Within r2SCAN+rVV10, the band of the Si-O stretch of OH bonded to Si (2 modes per cell) at the reacting site after the step O-HfCl3* + NH3 → O-HfCl2(NH2)* + HCl (earlier: HfCl4 binds at O-H and loses Cl as HCl) on α-cristobalite SiO2(101) with 4.9 single silanols per nm² (1.6 nm² cell) (remark: such values missed their lab check in r2SCAN+rVV10; the product may have lower forms) is found to have a harmonic vibrational frequency (intensity-weighted average) of 974 1/cm and a ν̃_harm with H replaced by ²H of 965 1/cm.